Simulation summary

[HSEsol] tetragonal Co4Ni2AlIn5 (space group I4/mmm): theoretical energy band gap = 0.00 eV
[r2SCANh] BeAl2Se4 (space group I-4): theoretical energy band gap = 3.46 eV